Computed values

## CaSc₃AsSe₃ (Pm-3m, cubic)
r²SCAN results
ρλ product: 16.9 10⁻¹⁶ Ω m²
best-axis resistivity scaling figure of merit ρ_0 × λ: 16.9 10⁻¹⁶ Ω m²
resistivity scaling figure of merit ρ_0 × λ (worst axis): 16.9 10⁻¹⁶ Ω m²
degree of current spin polarization (negative when minority-spin dominated): 0.00 %

## BaLaCu₁₀ (Pmmm, orthorhombic)
r²SCAN results
ρλ product: 14.7 10⁻¹⁶ Ω m²
best-axis resistivity scaling figure of merit ρ_0 × λ: 9.8 10⁻¹⁶ Ω m²
resistivity scaling figure of merit ρ_0 × λ (worst axis): 20.6 10⁻¹⁶ Ω m²
degree of current spin polarization (negative when minority-spin dominated): 0.00 %

## Hf3GaN (Cmcm)
r²SCAN results
ρλ product: 14.9 10⁻¹⁶ Ω m²
best-axis resistivity scaling figure of merit ρ_0 × λ: 8.2 10⁻¹⁶ Ω m²
resistivity scaling figure of merit ρ_0 × λ (worst axis): 41.8 10⁻¹⁶ Ω m²
degree of current spin polarization (negative when minority-spin dominated): 0.00 %

## V₃B₂ (P4/mbm, tetragonal)
r²SCAN results
ρλ product: 14.1 10⁻¹⁶ Ω m²
best-axis resistivity scaling figure of merit ρ_0 × λ: 10.7 10⁻¹⁶ Ω m²
resistivity scaling figure of merit ρ_0 × λ (worst axis): 16.7 10⁻¹⁶ Ω m²
degree of current spin polarization (negative when minority-spin dominated): 0.00 %

## Rb₂LaNb₂O₇ (Cmcm, orthorhombic)
r²SCAN results
ρλ product: 49.3 10⁻¹⁶ Ω m²
best-axis resistivity scaling figure of merit ρ_0 × λ: 32.1 10⁻¹⁶ Ω m²
degree of current spin polarization (negative when minority-spin dominated): 0.00 %